Computed values

compound  space group  case  theory  remark  calculated electronic band gap [eV]  expt.
CsRb2InBr4  P2/m  +2.4% uniaxial strain along [010]  r²SCAN+rVV10  -  3.40  -
La4AlPt3Ge4  C2  -  HSE  -  0.00  -
Sr2GeO4  Ama2  -1% biaxial strain in the (010) plane  TASK  -  5.51  -
Ta₃Ga  Pm3̄n, no. 223  -  GGA-PBEsol  -  0.00  -
ordered Sn₀.₅Ge₁.₅O₃  R3, no. 146  at 1 GPa  r²SCAN+rVV10  -  3.16  -
Li₂AgAsS₄  I4̄2m, no. 121  (100)-plane biaxial strain: +4.5%, cell clamped out of plane  HSE03+SOC  -  2.24  -
CdSiP2  I-42d  at 1 GPa  HSE  -  2.00  CdSiP2 (I-42d) at ambient pressure: band gap = 2.1 eV (single crystal)
Ge3Si5  R3m  -  r²SCAN  -  0.64  -
ordered Mg₀.₇₅Zn₀.₂₅O  R3̄m, no. 166  +0.8% [11̄00] uniaxial strain  GGA-PBEsol  -  3.21  -
CsKH2O2  P1  -  HSE  -  5.08  -
ordered In₀.₇₅Al₀.₂₅As₀.₂₅Sb₀.₇₅  Amm2, no. 38  -  HSE  -  0.36  -
Cs₂MoF₅  P4/mmm, no. 123  (001) biaxial strain, ε = -1.5%  r²SCANh  not the ground state  3.01  -
RuLiO₃  Pmmm, no. 47  -  HSE  -  0.00  -
K₃PS₃  R3m, no. 160  -  GW (G0W0@LDA)  -  4.38  -
Rb₂Ca₂SbBi  P4mm, no. 99  -1.5% [100] uniaxial strain  GGA-PBEsol  -  1.26  -
LaTeO₃F  P1̄, no. 2  +0.5% [100] uniaxial strain  HSE  -  5.07  -